chalcopyrite CuInS2 [No. 122], neutral In monovacancy
functional: r2SCAN
change in total supercell magnetisation on introducing a vacancy: 1.55 μB

Ba3 O7 Zr2 [No. 139], Zn interstitial
functional: r2SCAN
relaxation volume of one Zn interstitial: 8.7 Å3
total magnetic moment of the cell with one extra Zn atom relative to the pristine cell: 0.00 μB

chalcopyrite CuAlTe2
functional: r2SCAN
area fraction of {001} facets in the Wulff shape: 0.0 %

Sr2Pd [Pnma]
functional: r2SCAN
theoretical bandgap energy: 0.00 eV

Pd1 Zn1 Zr1 [No. 194], (11-24) face
functional: r2SCAN
workfunction: 3.95 eV

Nb3 Ni2 [No. 139]
functional: r2SCAN+rVV10
mass density: 8.79 g/cm3
energy relative to the most stable decomposition products: 109 meV/atom
cohesive energy of the solid: 6.11 eV atom⁻¹
density of states at the Fermi energy: 0.85 per eV per atom

Ag2 Ba1 Si1 Te4 [No. 23]
functional: r2SCAN
net magnetization: 0.00 μB/atom

Bi2 Sn2 Te5 [No. 164]
functional: r2SCAN+rVV10
rigidity modulus: 22 GPa
elastic modulus: 55 GPa

Cd1 Cu2 O4 [No. 88]
functional: r2SCAN
bulk modulus B0: 149 GPa

sulvanite-type Cu3VTe4, neutral Te monovacancy
functional: r2SCAN+rVV10
change in total supercell magnetisation on introducing a vacancy: 0.00 μB

C2 Ti2 V1 [No. 12]
functional: r2SCAN
maximum on-site magnetic moment: 0.58 μB
saturation magnetisation μ_0M_s: 0.00 T
magnitude of the spin polarisation of the Fermi-level density of states: 0.00 %
min(E_non-FM) − EFM: -23 meV per magnetic atom

Pd4SnAs [Pnma]
functional: r2SCAN
mass density: 10.55 g/cm3
energy relative to the most stable decomposition products: 19 meV/atom
cohesive energy of the solid: 4.21 eV atom⁻¹
density of states at the Fermi energy: 0.29 per eV per atom